Computed values

* GaZnAg3Mg in P2_1/m, #11, (1 0 0)-oriented surface, 14.8 Å slab: WC (remark: doubtful: it includes the strain energy of another functional's geometry) surface formation energy 1.20 J/m2
* magnesium telluride in P4_2/mnm, #136, (1 0 0)-oriented surface, 7.8 Å slab: PBEsol surface formation energy 0.07 J/m2
* CuCs5Sb2 in R-3m, #166, (11-20)-oriented surface, 15.9 Å slab: PET-MAD-S 1.6 (machine-learned potential) surface formation energy 0.26 J/m2
* PdTa5 in Cmmm, #65, (1 0 0)-oriented surface, 9.2 Å slab: SevenNet-l3i5 (machine-learned potential) surface formation energy 1.62 J/m2
* TiSc4N4 in I4/m, #87, (1 0 0)-oriented surface, 3.5 Å slab: PBEsol surface formation energy 1.95 J/m2
* Nb3WCN3 in P3m1, (11-20) surface, 7.3 Å film: BEEF-vdW (remark: doubtful: it includes the strain energy of another functional's geometry) surface formation energy 3.08 J/m2
* AuLaAs in P3m1, #156, (11-20)-oriented surface, 4.4 Å slab: MS-PBEl (remark: doubtful: it includes the strain energy of another functional's geometry) surface formation energy 0.87 J/m2
* InPd2Ti2 in P4/mbm, #127, (1 0 0)-oriented surface, 11.0 Å slab: r²SCAN surface formation energy 1.87 J/m2
* ZnCd4STe4 in R3m, #160, (11-20)-oriented surface, 8.9 Å slab: HSE06 surface formation energy 0.21 J/m2
* Ba4Sr3Ca2 in C2/m, (010) surface, 13.3 Å film: HSE06 (remark: doubtful: it includes the strain energy of another functional's geometry) surface formation energy 0.34 J/m2
* barium boride in Pm-3m, #221, (3 1 1)-oriented surface, 3.8 Å slab: PBEsol surface formation energy 2.09 J/m2
* Hg4CdS5 in Cm, #8, (0 1 0)-oriented surface, 8.3 Å slab: HSE06 surface formation energy 0.22 J/m2